Simulation summary

Formula, Space group, System, Functional, Result
SrGeBr6, Fm-3m, -, PET-MAD-S 1.6 (machine-learned potential), cell volume per atom 41.4 Å^3/atom
silyl fluoride, P2_1/c, -, r2SCAN+D3(BJ), cell volume per atom 12.6 Å^3/atom
Cs2AlH5, P4/mmm, -, mBEEF, directional harmonic mean hole mass ⟨1/mh*⟩⁻¹ 1.215 m₀
InAg2Gd, P4/mmm, "P4/mmm-ordered, unlike-pair fraction 67%", HSE06, mean density of states in a window of roughly ±0.4 eV centred on EF 0.434 states/eV per atom; spin polarization near the Fermi level 15.72 %; maximum atom-resolved spin moment 7.362 Bohr magnetons
Sn2In3Co4Sb, P3m1, -, PET-OMat-S (machine-learned potential), polycrystalline shear modulus in the Voigt-Reuss-Hill approximation 26.46 GPa; Young's modulus (Voigt–Reuss–Hill average) 71.85 GPa; C11 106.9 GPa; C12 63.80 GPa; C13 80.16 GPa; C33 95.27 GPa
CrPt4CoP, P4/mmm, -, PBEsol+DMFT, largest long-lived d-shell local moment in the paramagnetic state 3.734 Bohr magnetons; largest unscreened (instantaneous) d-shell local moment 3.930 Bohr magnetons
NbCu7, Fm-3m, on the lattice of CrCu7, HSE06, calculated E_gap 0.00 eV
PtPdAgGa, P4mm, -, HSE06, Debye temperature (elastic) 271.1 K